orthorhombic Ta5NbN6 [Imm2, No. 44]; vdW-DF3-opt2 (remark: doubtful: it includes the strain energy of another functional's geometry); ΔE_f: -1.40 eV atom⁻¹
orthorhombic Ca3SiO [Imma, No. 74]; DFT-r2SCAN; ΔE_f: -1.64 eV atom⁻¹
cubic WRu2Li [Fm-3m, No. 225]; RPA@r2SCAN; ΔE_f: 0.01 eV atom⁻¹
ZrPSe [Immm]; DFT-PBEsol; ΔE_f: -1.24 eV atom⁻¹